{"compound": "cubic IrSbTe", "space_group": "P213", "method": "r2SCAN", "volume [Å^3/atom]": 22.3}
{"compound": "trigonal CuZrSe2", "space_group": "P-3m1", "method": "r2SCAN", "volume [Å^3/atom]": 19.2}
{"compound": "rhombohedral CaLuTeSe", "space_group": "R3m", "method": "PET-OMat-S (machine-learned potential)", "formation energy per atom [eV atom⁻¹]": -1.57}
{"compound": "monoclinic CsK2TlCl4", "space_group": "P2/m", "method": "HISS", "computed Eg [eV]": 5.48}
{"compound": "chalcopyrite copper gallium telluride", "space_group": "I-42d", "system": "-0.75% uniaxial deformation along [001]", "method": "r2SCAN", "energy difference ΔE with respect to the unstrained lattice [meV per atom]": 0.232, "σ (uniaxial, tension positive) [GPa]": -0.363}
{"compound": "wurtzite magnesium selenide", "system": "+0.75% uniaxial deformation along [11-20]", "method": "PBEsol", "energy difference ΔE with respect to the unstrained lattice [meV per atom]": 0.178, "σ (uniaxial, tension positive) [GPa]": 0.299}
{"compound": "rhombohedral Nb2Mn3Ge", "space_group": "R-3m", "method": "r2SCAN+rVV10", "density of states within about 0.2 eV of the Fermi energy [states/eV per atom]": 0.780, "spin polarisation of the electronic states near the Fermi level [%]": -6.19, "maximum atom-resolved spin moment [μ_B]": 2.139}
{"compound": "tetragonal LiBeAs", "space_group": "P4/nmm", "system": "(100)-plane biaxial strain: -1.5%", "measured": "unstrained LiBeAs (ZrSiS type, P4/nmm): a = 3.749, c = 6.219 Å (single crystal, X-ray diffraction), density = 3.41 g/cm³ (single crystal)", "method": "PBEsol", "c-axis lattice parameter [angstrom]": 6.060, "ρ [g/cc]": 3.649, "mean nearest-neighbor separation [angstrom]": 2.393, "shortest As–neighbor distance in the first coordination shell [angstrom]": 2.295, "longest As bond length in the first coordination shell [angstrom]": 2.320, "out-of-plane strain ε⊥ for the (100) orientation [%]": 0.278}